Computed values

Compound, System, Theory, Remark, Result
vapor-phase oxidative addition (OA) step Rh(CH₂CHCH₂)(CO) + Si₂H₆ → Rh(CH₂CHCH₂)(SiH₃)₂(CO), -, transition-state theory with Eckart tunneling on ωB97M-V//ωB97X-D3(BJ), "this method missed its lab check on rates; in ωB97M-V at 300 °C it's limited by collisions, so only an upper bound; overstated, as the saddle lies below the reactants; may be far slower at low pressure", "log10 k at 100 °C (high-pressure limit, k in cm³ molecule⁻¹ s⁻¹) -9.5; log10 k at 200 °C (high-pressure limit, k in cm³ molecule⁻¹ s⁻¹) -9.4; log10 k at 300 °C (high-pressure limit, k in cm³ molecule⁻¹ s⁻¹) -9.4; log10 k at 400 °C (high-pressure limit, k in cm³ molecule⁻¹ s⁻¹) -9.4"
the gas-phase reaction Si(OCH3)3(CH2CH2CH3) + Si(NH2)4 → Si(NH2)3(NHSi(OCH3)2(CH2CH2CH3)) + CH3OH, second reactant: a molecular model of an amino group; surface modeled: silicon nitride, transition-state theory with Eckart tunneling on ωB97M-V//ωB97X-D3(BJ), not checked against measurements, "log10 k at 100 °C (high-pressure limit, k in cm³ molecule⁻¹ s⁻¹) -31.6; log10 k at 200 °C (high-pressure limit, k in cm³ molecule⁻¹ s⁻¹) -28.5; log10 k at 300 °C (high-pressure limit, k in cm³ molecule⁻¹ s⁻¹) -26.4; log10 k at 400 °C (high-pressure limit, k in cm³ molecule⁻¹ s⁻¹) -24.8"
gas-phase abstraction Ir(EtCp)(cod) + CH3 → Ir(cyclo[C(CH2CH2)CHCHCHCH])(cod) + CH4, "cod: 1,5-cyclooctadiene", transition-state theory with Eckart tunneling on ωB97M-V//ωB97X-D3(BJ), not checked against measurements, "log10 k at 100 °C (high-pressure limit, k in cm³ molecule⁻¹ s⁻¹) -20.3; log10 k at 200 °C (high-pressure limit, k in cm³ molecule⁻¹ s⁻¹) -19.1; log10 k at 300 °C (high-pressure limit, k in cm³ molecule⁻¹ s⁻¹) -18.1; log10 k at 400 °C (high-pressure limit, k in cm³ molecule⁻¹ s⁻¹) -17.4"
gas-phase reaction MoF6 + SiH(NH2)3 → MoHF5 + SiF(NH2)3, second reactant: a molecular model of a hydride on nitride; surface modeled: silicon nitride, transition-state theory with Eckart tunneling on PBE0-D3(BJ)//ωB97X-D3(BJ), not checked against measurements, "log10 k at 100 °C (high-pressure limit, k in cm³ molecule⁻¹ s⁻¹) -18.9; log10 k at 200 °C (high-pressure limit, k in cm³ molecule⁻¹ s⁻¹) -18.0; log10 k at 300 °C (high-pressure limit, k in cm³ molecule⁻¹ s⁻¹) -17.4; log10 k at 400 °C (high-pressure limit, k in cm³ molecule⁻¹ s⁻¹) -17.0"
homogeneous gas-phase silylation step MoO₂Br₂ + SiH₂Cl₂ → MoO₂(SiHCl₂)Br + HBr, -, transition-state theory with Eckart tunneling on CCSD(T)//ωB97X-D3(BJ), "not checked against measurements; its basis overbinds saddles with such heavy atoms, so the barrier is probably too low", "log10 k at 100 °C (high-pressure limit, k in cm³ molecule⁻¹ s⁻¹) -37.5; log10 k at 200 °C (high-pressure limit, k in cm³ molecule⁻¹ s⁻¹) -32.6; log10 k at 300 °C (high-pressure limit, k in cm³ molecule⁻¹ s⁻¹) -29.4; log10 k at 400 °C (high-pressure limit, k in cm³ molecule⁻¹ s⁻¹) -27.1"
abstraction Zn(CH₃)₂(g) + H(g) → Zn(CH₂)(CH₃)(g) + H₂(g), -, transition-state theory with Eckart tunneling on r2SCAN-D4//ωB97X-D3(BJ), -, "log10 k at 100 °C (high-pressure limit, k in cm³ molecule⁻¹ s⁻¹) -11.2; log10 k at 200 °C (high-pressure limit, k in cm³ molecule⁻¹ s⁻¹) -11.0; log10 k at 300 °C (high-pressure limit, k in cm³ molecule⁻¹ s⁻¹) -10.9; log10 k at 400 °C (high-pressure limit, k in cm³ molecule⁻¹ s⁻¹) -10.7"
gas-phase reaction Si(CH3)2(N(CH3)2)2 + cyclo[CH2SiH2CH2SiH2] → Si(CH3)2(N(CH3)2)(CH2SiH2CH2SiH2N(CH3)2), second reactant: a molecular model of a carbosilane ring of two Si; surface modeled: a low-k organosilicate, transition-state theory with Eckart tunneling on PBE0-D3(BJ)//ωB97X-D3(BJ), not checked against measurements, "log10 k at 100 °C (high-pressure limit, k in cm³ molecule⁻¹ s⁻¹) -38.9; log10 k at 200 °C (high-pressure limit, k in cm³ molecule⁻¹ s⁻¹) -34.3; log10 k at 300 °C (high-pressure limit, k in cm³ molecule⁻¹ s⁻¹) -31.2; log10 k at 400 °C (high-pressure limit, k in cm³ molecule⁻¹ s⁻¹) -29.1"
gas-phase reaction WCl5 + cyclo[CH2SiH2CH2SiH2] → W(CH2SiH2CH2SiH2Cl)Cl4, second reactant: a molecular model of a carbosilane ring of two Si; surface modeled: a low-k organosilicate, transition-state theory with Eckart tunneling on PBE0-D3(BJ)//ωB97X-D3(BJ) (ωB97X-V for some structures), not checked against measurements; strong spin-orbit coupling is left out, "log10 k at 100 °C (high-pressure limit, k in cm³ molecule⁻¹ s⁻¹) -24.6; log10 k at 200 °C (high-pressure limit, k in cm³ molecule⁻¹ s⁻¹) -22.6; log10 k at 300 °C (high-pressure limit, k in cm³ molecule⁻¹ s⁻¹) -21.2; log10 k at 400 °C (high-pressure limit, k in cm³ molecule⁻¹ s⁻¹) -20.2"
gas-phase ligand exchange Ir(acac)(cod) + AlH3 → IrH(cod) + AlH2(acac), "acac: acetylacetonate, cod: 1,5-cyclooctadiene", transition-state theory with Eckart tunneling on PBE0-D3(BJ)//ωB97X-D3(BJ), "not checked against measurements; in ωB97M-V at 300 °C it's limited by collisions, so only an upper bound; overstated, as the saddle lies below the reactants; the pair may be trapped as a complex", "log10 k at 100 °C (high-pressure limit, k in cm³ molecule⁻¹ s⁻¹) -9.4; log10 k at 200 °C (high-pressure limit, k in cm³ molecule⁻¹ s⁻¹) -9.3; log10 k at 300 °C (high-pressure limit, k in cm³ molecule⁻¹ s⁻¹) -9.3; log10 k at 400 °C (high-pressure limit, k in cm³ molecule⁻¹ s⁻¹) -9.3"
addition MoO₂F₂(g) + H₂(g) → Mo(OH)₂F₂(g), -, transition-state theory with Eckart tunneling on PW6B95-D3(BJ)//ωB97X-D3(BJ), "not checked against measurements; needs a change of spin, so may be far slower; may be far slower at low pressure; a path in another spin may be far faster", singlet-channel log₁₀[k∞(100 °C)/(cm³ molecule⁻¹ s⁻¹)] -39.1; singlet-channel log₁₀[k∞(200 °C)/(cm³ molecule⁻¹ s⁻¹)] -34.1; singlet-channel log₁₀[k∞(300 °C)/(cm³ molecule⁻¹ s⁻¹)] -30.5; singlet-channel log₁₀[k∞(400 °C)/(cm³ molecule⁻¹ s⁻¹)] -27.9
protonolysis reaction NbCl₅(g) + HI(g) → NbCl₄I(g) + HCl(g), -, transition-state theory with Eckart tunneling on PBE0-D3(BJ)//ωB97X-D3(BJ), the same calculation in ωB97M-V missed its lab check on rates, "log10 k at 100 °C (high-pressure limit, k in cm³ molecule⁻¹ s⁻¹) -15.7; log10 k at 200 °C (high-pressure limit, k in cm³ molecule⁻¹ s⁻¹) -15.1; log10 k at 300 °C (high-pressure limit, k in cm³ molecule⁻¹ s⁻¹) -14.7; log10 k at 400 °C (high-pressure limit, k in cm³ molecule⁻¹ s⁻¹) -14.4"
the gas-phase oxidative addition Ru(CO)4 + CH4 → RuH(CH3)(CO)4, -, transition-state theory with Eckart tunneling on PBE0-D3(BJ)//ωB97X-D3(BJ), the same calculation in ωB97M-V missed its lab check on rates; may be far slower at low pressure, "log10 k at 100 °C (high-pressure limit, k in cm³ molecule⁻¹ s⁻¹) -21.2; log10 k at 200 °C (high-pressure limit, k in cm³ molecule⁻¹ s⁻¹) -19.5; log10 k at 300 °C (high-pressure limit, k in cm³ molecule⁻¹ s⁻¹) -18.3; log10 k at 400 °C (high-pressure limit, k in cm³ molecule⁻¹ s⁻¹) -17.5"
addition WO₂Cl₂(g) + HCl(g) → WO(OH)Cl₃(g), -, transition-state theory with Eckart tunneling on PW6B95-D3(BJ)//ωB97X-D3(BJ), "not checked against measurements; part of the path wasn't followed, so the barrier may be higher; may be far slower at low pressure", "log10 k at 100 °C (high-pressure limit, k in cm³ molecule⁻¹ s⁻¹) -18.6; log10 k at 200 °C (high-pressure limit, k in cm³ molecule⁻¹ s⁻¹) -17.5; log10 k at 300 °C (high-pressure limit, k in cm³ molecule⁻¹ s⁻¹) -16.8; log10 k at 400 °C (high-pressure limit, k in cm³ molecule⁻¹ s⁻¹) -16.2"
the gas-phase reaction Al(CH3CH(CH3)O)(CH3)2 + cyclo[OSiH2OSiH2OSiH2OSiH2] → Al(OSiH2OSiH2OSiH2OSiH2CH3)(CH3CH(CH3)O)(CH3), second reactant: a molecular model of a siloxane ring of four Si; surface modeled: silica, transition-state theory with Eckart tunneling on ωB97M-V//ωB97X-D3(BJ), not checked against measurements, "log10 k at 100 °C (high-pressure limit, k in cm³ molecule⁻¹ s⁻¹) -21.7; log10 k at 200 °C (high-pressure limit, k in cm³ molecule⁻¹ s⁻¹) -20.8; log10 k at 300 °C (high-pressure limit, k in cm³ molecule⁻¹ s⁻¹) -20.2; log10 k at 400 °C (high-pressure limit, k in cm³ molecule⁻¹ s⁻¹) -19.8"
formation of NbCl₄ and CH₃Cl from NbCl₅ and CH₃ via gas-phase abstraction, -, transition-state theory with Eckart tunneling on CCSD(T)//ωB97X-D3(BJ), "not checked against measurements; its basis overbinds saddles with such heavy atoms, so the barrier is probably too low", "log10 k at 100 °C (high-pressure limit, k in cm³ molecule⁻¹ s⁻¹) -16.2; log10 k at 200 °C (high-pressure limit, k in cm³ molecule⁻¹ s⁻¹) -15.4; log10 k at 300 °C (high-pressure limit, k in cm³ molecule⁻¹ s⁻¹) -14.8; log10 k at 400 °C (high-pressure limit, k in cm³ molecule⁻¹ s⁻¹) -14.4"
homogeneous gas-phase silylation step SiH₃N(CH₃)₂ + SiH₂Cl₂ → SiH₃SiHCl₂ + HN(CH₃)₂, -, transition-state theory with Eckart tunneling on r2SCAN-D4//ωB97X-D3(BJ), not checked against measurements, "log10 k at 100 °C (high-pressure limit, k in cm³ molecule⁻¹ s⁻¹) -34.0; log10 k at 200 °C (high-pressure limit, k in cm³ molecule⁻¹ s⁻¹) -30.0; log10 k at 300 °C (high-pressure limit, k in cm³ molecule⁻¹ s⁻¹) -27.3; log10 k at 400 °C (high-pressure limit, k in cm³ molecule⁻¹ s⁻¹) -25.5"